With DFT-PBEsol, we obtain for zinc manganese oxide (space group I4_1/amd) (uniaxial [001] strain of +2.4%) (remark: not the ground state) a total magnetic moment per atom of 1.14 μ_B/atom.

Calculations on Cd2HgF6 (space group C2/c) with DFT (LDA) yield an average volume per atom of 12.8 Å3/atom.

With DFT-r2SCAN, we obtain for InSn (space group Cmme) (under 1.5 GPa pressure) an electronic DOS in a window of about ±0.2 eV centered on the Fermi energy of 0.439 states/eV per atom and an average v_F of 11.17 10⁵ m/s.

With DFT-PBE, we obtain for Ta2Si (space group I4/mcm) (+1.5% biaxial strain in the (100) plane) a calculated band gap of 0.00 eV. Measurements on unstrained Ta2Si (I4/mcm) find a band gap of 0 eV (metallic, no gap).

Calculations on Ge2Sb2Se2Te3 (space group Cm) ((100) biaxial strain, ε = +1.5%) with DFT-PBEsol yield a cell parameter a of 13.20 angstrom, a cell parameter along the b axis of 5.926 angstrom, a unit-cell parameter c of 9.414 angstrom, a mass density of 5.980 g/cm^3, an average nearest-neighbor distance of 2.749 angstrom and a shortest bond length from Se to its first coordination sphere of 2.523 angstrom.

With DFT-PBEsol, we obtain for RuIrCuAl (space group P4mm) (remark: without LO-TO splitting) a highest-frequency Γ mode without LO–TO splitting of 337 cm-1.

Calculations on W2Mo2S5Se3 (space group Cm) (+2.25% shear strain between [001] and [010]) with PET-MAD-S 1.6+D3(BJ) (machine-learned potential) yield a strain energy E_s of 2.587 meV atom⁻¹ and a σ_shear of 1.908 GPa.

With DFT-r2SCAN, we obtain for PdAu4Cu3Sn4 (space group C2/m) (under 1.5 GPa pressure) an average volume per atom of 18.1 Å3/atom.

With GFN1-xTB (tight binding), we obtain for BiSe3 (space group R3m) an average volume per atom of 22.4 Å3/atom.

With PET-OMat-S (machine-learned potential), we obtain for TiNb5C5 (space group Cm) a bulk modulus of 228 GPa.

With HSE06@PBE, we obtain for GaAl3AsSb3 (space group Cm) a calculated band gap of 1.05 eV.

Calculations on HgZnSTe (space group P3m1) with DFT-PBEsol yield an average volume per atom of 26.5 Å3/atom.